{"formula": "baddeleyite (ZrO2)", "case": "Cl substitutional on O complexed with an Al substitutional on Zr (Cl(O)–Al(Zr)), charge +1, spin 1/2, on the O site with 3 Zr at a mean 2.09 Å, about C1 symmetry, nucleus: O with 4 Zr at 2.14 to 2.41 Å, 2.51 Å from the atom with the most spin", "xc": "PBEsol on HSE06 geometries", "remark": "this charge is never the stable one", "¹⁷O Fermi contact term [MHz]": -5.04, "anisotropic part b of the ¹⁷O hyperfine interaction (A∥ = a_iso + 2b) [MHz]": -6.04, "electric quadrupole interaction constant eQV_zz/h of O-17 [MHz]": -0.96, "atomic spin population (Voronoi partitioning) [electrons]": 0.036}
{"formula": "amorphous gallium-zinc oxide (5:1 Ga:Zn)", "case": "H atom (neighbours Ga at 1.55 Å (which has 3 O), Zn at 2.23 Å (4 O); nearest O at 2.51 and 2.66 Å) at interstitial H (charge -1; as H on metal; nearest metals Ga at 1.6 Å, Zn at 2.2 Å, Zn at 2.8 Å, Ga at 2.9 Å and Ga at 3.0 Å)", "xc": "LAK on r2SCAN geometries", "remark": "such values missed their lab check, which had only other elements; a learned potential made the glass; usually not the lowest form at this charge", "²H quadrupole coupling constant C_Q [MHz]": 0.085, "EFG asymmetry parameter η": 0.03}
{"formula": "TS2 (Cd(OH)(H2O)2-TeH + HF, Cd–Te cleavage, CdTe cluster model, aq.)", "case": "3 further explicit waters, etchant at 1 mol/L, a path on which the metal first binds the new group; at this point: Cd-O forms and Cd-Te breaks", "xc": "B3LYP-D4/C-PCM", "Cd-Te bond distance (bond to the leaving group) [angstrom]": 3.673, "unsigned wavenumber of the imaginary mode [cm^-1]": 47, "length of the partially formed Cd-O bond [angstrom]": 2.489, "forming bond–leaving group bond angle [deg]": 144}
{"formula": "Al6Re", "sg": "Cmcm", "case": "ideal stoichiometry", "xc": "r2SCAN + transition-state theory with r2SCAN vibrations", "remark": "this method missed its lab check on diffusion in compounds; a lower path may exist", "Arrhenius activation energy of the c-axis mass-transport diffusion coefficient of Al (not the tracer coefficient) at 300 °C [eV]": 1.75, "log10 D_Al (cm²/s) at 100 °C, ∥ c, net transport, not tracer": -25.3, "log10 D_Al (cm²/s) at 300 °C, ∥ c, net transport, not tracer": -17.1, "log10 D_Al (cm²/s) at 400 °C, ∥ c, net transport, not tracer": -14.8, "pre-exponential factor of the net-transport (non-tracer) diffusion coefficient of Al along the c axis [cm²/s]": 0.02, "c-axis diffusion activation volume of Al for net transport, not tracer diffusion [atomic volumes]": 0.55}
{"formula": "W2C", "sg": "P-31m", "case": "Pd diffusing interstitially", "xc": "DFT-r2SCAN", "net Bader charge of the Pd atom in the transition state [e]": -0.50, "magnetic moment of Pd at the transition state [μB]": 0, "transition-state relaxation volume [Å³]": 15.8, "shortest Pd-C interatomic distance at the saddle point [angstrom]": 2.30, "shortest Pd-W interatomic distance at the saddle point [angstrom]": 2.38}
{"formula": "H3O⁺-promoted hydrolysis of the Si–N bond of the Si3N4 model cluster SiF3-N(SiH3)2 in water", "case": "1 explicit waters beyond the reactants, c(etchant) = 1 mol/L, associative", "xc": "LC-ωPBE-D3(BJ)/SMD//B3LYP-D4", "remark": "this method missed its lab check; with so few waters the separated reactants lie too high, so the etchant seems too reactive", "ΔG of the reactant complex vs. separated reactants (25 °C) [kJ mol⁻¹]": 29.7, "free energy of the Si–O bond-forming transition state TS1 relative to the isolated reactants at 25 °C [kJ mol⁻¹]": 90.6, "Gibbs energy change from the separated reactants to the first intermediate (adduct) at 25 °C [kJ mol⁻¹]": 78.3, "relative Gibbs energy of TS2 (hydrogen transfer, 25 °C, separated reactants as zero) [kJ mol⁻¹]": 84.3, "ΔG of the second intermediate vs. separated reactants (adduct, 25 °C) [kJ mol⁻¹]": 37.3, "relative Gibbs energy of TS3 (Si-N scission and H transfer, 25 °C, separated reactants = 0) [kJ mol⁻¹]": 63.0}
{"formula": "transition state of the gas-phase oxidative addition Rh(MeCp) + CH3OH → RhH(CH3O)(MeCp)", "case": "on the triplet surface", "xc": "ωB97X-D3(BJ)", "bond-breaking O···H distance [angstrom]": 1.46, "Mayer bond order (MBO) of the O–H bond being broken": 0.33, "r_Rh–O (forming bond) [angstrom]": 2.02, "forming-bond Rh-O Mayer BO": 0.53, "r_Rh–H (forming bond) [angstrom]": 1.59, "forming-bond Rh-H Mayer BO": 0.62}
{"formula": "Ge", "sg": "Fd-3m", "case": "ordered alloy with silicon at a site fraction x = 1/16 on the germanium sublattice, Ge15Si (F-43m), uncharged cell, pure shear stress on (111) along [11-2], other stresses zero", "xc": "DFT-r2SCAN", "τ_true(γ = 21%) [GPa]": 6.16, "τ_true(γ = 24.5%) [GPa]": 6.34, "τ_true(γ = 28%) [GPa]": 6.40, "τ_true(γ = 31.5%) [GPa]": 6.37, "τ_true(γ = 35%) [GPa]": 6.22}